formula & space group & system & method & remark & surface energy γ [J m-2] \\
\hline
TlSe-type TlInS2 & I4/mcm & (110) surface & r2SCAN & may be polar & 0.67 \\
Si2BP (10-17) surface & R3m & - & r2SCAN & - & 1.17 \\
monoclinic SrNb2O6 (011) surface & - & - & r2SCAN & - & 0.97 \\
HfZr2C2 (hafnium zirconium carbide) & C2/m & (131) face & r2SCAN & - & 1.93 \\
LiBa3Zr5Ta3O21 (001) surface & Cmc2_1 & - & r2SCAN & - & 1.12 \\
ErMoO4Br (100) surface & P-1 & - & r2SCAN & - & 0.41 \\
Sn6S5 (tin sulfide) & C2/m & (10-1) face & r²SCAN+rVV10 & - & 0.34 \\
Ba2Zn2Sb2O (11-21) surface & P6_3/mmc & - & r²SCAN+rVV10 & - & 0.82 \\
Sr2ZnWO6 (strontium zinc tungsten oxide) & I4/m & (112) face & r2SCAN & - & 1.09 \\
Sr4LaO(BO3)3 & Cm & (010) surface & r2SCAN & perhaps lowered by a distortion & 1.89 \\
CdSnAsP (100) surface & I2_12_12_1 & - & r2SCAN & - & 0.66 \\
Cu7Al & Fm-3m & (111) surface & r2SCAN & - & 1.54 \\